Computed values

When a Pb-for-Ti substitution (Pb_Ti) in VTi2O5 in #15 (1 in every 8 substituted) is calculated with HSE06 (remark: doubtful: it includes the strain energy of another functional's geometry), the substitution energy E_sub is 6.14 eV.

We ran r2SCAN on TiRuO3 in P21/m and found that its unit-cell parameter a is 5.471 Å, its b-axis length is 3.133 Å and its unit cell dimension c is 7.065 Å.